{"compound": "borosilicate glass with an atomic ratio B:Si = 4:15 (modeled as Si30B8O72)", "system": "reaction Si-O + H2O → Si-OH + H-O of one molecule with one Si-O bond, at one 1.63 Å bond picked as typical, with the attacked Si bonded to 4 O, and the leaving O to 2 Si at an angle of 140° to the bond, at the transition state", "method": "r²SCAN+rVV10", "remark": "the glass is a bond-switching model", "wavenumber of the imaginary mode with the remaining glass immobilised [cm^-1]": 366, "Si···O separation of the attacked centre and the leaving atom [Å]": 1.97, "d(Si–O) between the attacked atom and the O from the molecule [Å]": 1.78, "distance of the transferred hydrogen atom from the molecule's oxygen atom [Å]": 1.33, "distance between the leaving O and the transferred H [Å]": 1.10}